First-principles data

free-standing monolayer 1H-MoSe2 with one Se vacancy in the upper face, in a periodic sheet of 80 atoms | r²SCAN+rVV10 | net spin magnetisation: 0.00 Bohr magnetons | radius of the widest straight channel through the sheet (to the nuclei): 1.83 Å | largest displacement of an atom as the defect relaxes: 0.16 Å
chromium adatom on free-standing single-layer 1T-HfS2 | DFT-HSE06 (remark: such sites, shapes and spins missed their lab check) | overall spin moment when the charge is +2: 4 Bohr magnetons | separation between the Cr atom and its closest neighbour, S, for q = +2: 2.31 Å | height of the Cr atom above the outermost atomic plane (q = +2): 1.16 Å | net atomic charge of Cr from Bader analysis, charge state +2: 1.26 e | overall spin moment when the charge is +1: 5 Bohr magnetons | separation between the Cr atom and its closest neighbour, S, for q = +1: 2.40 Å
free-standing graphene membrane with a 21.8° 5-7 tilt grain boundary and one Se atom, transition-state structure for through-plane transport | r²SCAN+rVV10 (remark: bonds of the sheet break open) | net spin magnetisation: 0.00 Bohr magnetons
V_GaH_3 complex near the Al2O3/GaN(0001) interface, interface 1 (Al2O3 on Ga-polar GaN(0001)), 0.8 Å into the GaN | DFT-HSE06 (remark: one site in one model) | net spin magnetic moment in charge state 0: 0.00 Bohr magnetons
interstitial F near the interface of amorphous Al2O3 on amorphous InGaZn4O7, 0.9 Å into the amorphous Al2O3 from interface 1, bonded to 1 Al + 1 Ga + 1 Zn at charge -1 | DFT-HSE06 (remark: one site in one model) | net spin magnetic moment in charge state -1: 0.00 Bohr magnetons | d(F–Ga), shortest bond of the F atom, q = -1: 1.901 Å | Q(F) from IAO analysis, charge state -1: -0.53 e
vacant O site with N introduced at the defect near the boundary between Si4O5N2 and (001)-oriented Si, 0.3 angstroms inside the Si4O5N2 (amorphous) from interface 1 | DFT-HSE06 (remark: one site in one model) | net spin magnetic moment in charge state -1: 0.00 Bohr magnetons | d(N–Si), shortest bond of the N atom, q = -1: 1.616 Å | Q(N) from IAO analysis, charge state -1: -1.18 e
Si vacancy decorated with 3 H atoms near the interface of Si2N2O on Si(001), 3.5 angstroms inside the silicon from interface 1 | DFT-HSE06 (remark: one site in one model) | net spin magnetic moment in charge state +3: 0.00 Bohr magnetons
Si dangling bond (backed by three Si) with added Cl near the interface of SiO2 on Si0.75Ge0.25(001) strained to Si, Si0.75Ge0.25 side of interface 2, d = 0.8 Å | DFT-HSE06 (remark: one site in one model) | net spin magnetic moment in charge state 0: 0.00 Bohr magnetons | d(Cl–Si), shortest bond of the Cl atom, q = 0: 2.056 Å | Q(Cl) from IAO analysis, charge state 0: -0.24 e
Zn on Hf's site near the interface of amorphous HfO2 on amorphous InGa3Zn2O8, 2.5 Å into the amorphous HfO2 from interface 2, at a site bonded to 6 O | DFT-HSE06 (remark: one site in one model) | net spin magnetic moment in charge state +1: 1 Bohr magnetons | d(Zn–O), shortest bond of the Zn atom, q = +1: 1.946 Å | Q(Zn) from IAO analysis, charge state +1: 1.53 e | highest Hirshfeld atomic spin density, on O, q = +1: 0.51 Bohr magnetons
Al2SiO5/GaN(0001) interface with a nearby nitrogen vacancy, GaN (000-1) N-face against Al2SiO5, interface 2, 0.8 Å into GaN, site bonded to 3 Ga + 1 Si | DFT-HSE06 (remark: one site in one model) | net spin magnetic moment in charge state +2: 1 Bohr magnetons | shortest distance between Ga atoms on opposite sides of the vacancy, charge state +2: 3.30 Å | highest Hirshfeld atomic spin density, on Ga, q = +2: 0.24 Bohr magnetons
missing oxygen atom near the interface of o-HfO2(100) on a-SiO2, depth 5.8 Å in o-HfO2 (from interface 1), 3-fold Hf-coordinated site | DFT-HSE06 (remark: one site in one model) | net spin magnetic moment in charge state +1: 1 Bohr magnetons | shortest distance between Hf atoms on opposite sides of the vacancy, charge state +1: 3.60 Å | highest Hirshfeld atomic spin density, on Hf, q = +1: 0.27 Bohr magnetons
near-interface As vacancy complexed with 2 F atoms at Al2O3/cation-terminated In0.5Ga0.5As(001), In0.5Ga0.5As side, 2.0 Å from interface 1, i.e. the upper (001) face of In0.5Ga0.5As with cation termination meeting Al2O3 | DFT-HSE06 (remark: one site in one model) | net spin magnetic moment in charge state 0: 1 Bohr magnetons | highest Hirshfeld atomic spin density, on In, q = 0: 0.41 Bohr magnetons
O_i point defect near the interface of a-HfO2 on a-Al2O3, layer: amorphous HfO2, distance from interface 1: 1.8 Å, bonded atoms: 2 Al + 1 O (charge +2), 4 Al (charge -2) | DFT-HSE06 (remark: one site in one model; its depth differs with its charge) | net spin magnetic moment in charge state +1: 1 Bohr magnetons | shortest bond length of the O atom, to O, charge state +1: 1.322 Å | Q(O) from IAO analysis, charge state +1: -0.30 e | highest Hirshfeld atomic spin density, on O, q = +1: 0.65 Bohr magnetons
interstitial Si near the interface of HfO2/SiO2 on Si(001), 2.2 Å into the amorphous SiO2 from interface 2, the first interface of SiO2 with HfO2, bonded to 4 O at charge +2, bonded to 2 O at charge 0 | DFT-HSE06 (remark: one site in one model; the defect moves or rebonds away from this site) | net spin magnetic moment in charge state 0: 0.00 Bohr magnetons | d(Si–O), shortest bond of the Si atom, q = 0: 1.604 Å | Q(Si) from IAO analysis, charge state 0: 0.90 e
H interstitial close to the Si(111)/Si3N4 interface, Δz = 0.3 Å into Si from interface 1, 1 N bonded in the +1 state, 1 Si in the -1 state | DFT-HSE06 (remark: one site in one model) | net spin magnetic moment in charge state -1: 0.00 Bohr magnetons | d(H–Si), shortest bond of the H atom, q = -1: 1.477 Å | Q(H) from IAO analysis, charge state -1: -0.14 e
N_O near the SiO2/Al0.25Ga0.75N polar-face interfaces, 2.1 Å into amorphous SiO2 from interface 2 (N face, (000-1), of Al0.25Ga0.75N against SiO2), site bonded to 1 Ga + 1 Si | DFT-HSE06 (remark: one site in one model) | net spin magnetic moment in charge state +2: 1 Bohr magnetons | d(N–O), shortest bond of the N atom, q = +2: 1.330 Å | Q(N) from IAO analysis, charge state +2: -0.28 e | highest Hirshfeld atomic spin density, on N, q = +2: 0.57 Bohr magnetons
Al_Zr point defect close to the interface of amorphous ZrO2 on amorphous Al2O3, 1.3 Å from interface 1 in a-ZrO2, coordinated by 7 O | DFT-HSE06 (remark: one site in one model) | net spin magnetic moment in charge state 0: 1 Bohr magnetons | d(Al–O), shortest bond of the Al atom, q = 0: 1.748 Å | Q(Al) from IAO analysis, charge state 0: 1.29 e | highest Hirshfeld atomic spin density, on O, q = 0: 0.59 Bohr magnetons
near-interface Ga vacancy in a pseudomorphic Al0.25Ga0.75N/GaN(0001) heterostructure, depth 3.6 Å in GaN, interface 1 = Ga-polar (0001) GaN meeting Al0.25Ga0.75N, 4 N nearest neighbours | DFT-HSE06 (remark: one site in one model) | net spin magnetic moment in charge state 0: 3 Bohr magnetons | shortest distance between N atoms on opposite sides of the vacancy, charge state 0: 3.44 Å | highest Hirshfeld atomic spin density, on N, q = 0: 0.70 Bohr magnetons
O-vacancy defect close to the HfO2-on-GaAs(001) interface (GaAs termination: Ga), 5.7 Å into the amorphous HfO2 from interface 2, the lower cation-terminated (001) face of GaAs against HfO2, at a site bonded to 3 Hf | DFT-HSE06 (remark: one site in one model) | net spin magnetic moment in charge state +1: 1 Bohr magnetons | shortest distance between Hf atoms on opposite sides of the vacancy, charge state +1: 3.38 Å | highest Hirshfeld atomic spin density, on Hf, q = +1: 0.42 Bohr magnetons
one P atom on free-standing monolayer H-phase MoS2 with a single S → O substitution in the upper S layer, incident from below, resting where it lands | rev-vdW-DF2 on r²SCAN+rVV10 geometries | net spin magnetisation: 1 Bohr magnetons
an O vacancy with 2 N in place of 2 O beside it near the interface of orthorhombic Hf0.5Zr0.5O2(100) on amorphous Al2O3, 0.7 Å into the amorphous Al2O3 from interface 1 | DFT-HSE06 (remark: one site in one model) | net spin magnetic moment in charge state 0: 0.00 Bohr magnetons
interstitial O near the interface of SiO2 on Si0.5Ge0.5(001) strained to Si, 7.0 Å into the Si0.5Ge0.5 from interface 2, bonded to 2 Si at charge 0 | DFT-HSE06 (remark: one site in one model) | net spin magnetic moment in charge state 0: 0.00 Bohr magnetons | d(O–Si), shortest bond of the O atom, q = 0: 1.616 Å | Q(O) from IAO analysis, charge state 0: -0.91 e
Ga_Si near the Si3N4/Al0.25Ga0.75N polar-face interfaces, 2.8 Å into the amorphous Si3N4 from interface 2, the N face, (000-1), of Al0.25Ga0.75N against Si3N4, at a site bonded to 4 N | DFT-HSE06 (remark: one site in one model) | net spin magnetic moment in charge state +1: 0.00 Bohr magnetons | d(Ga–N), shortest bond of the Ga atom, q = +1: 1.842 Å | Q(Ga) from IAO analysis, charge state +1: 0.96 e
O monovacancy close to the am-SiO2/beta-Ga2O3(-201) heterointerface, 5.7 Å from interface 1 in a-SiO2, coordinated by 2 Si | DFT-HSE06 (remark: one site in one model) | net spin magnetic moment in charge state +2: 0.00 Bohr magnetons | shortest distance between Si atoms on opposite sides of the vacancy, charge state +2: 4.31 Å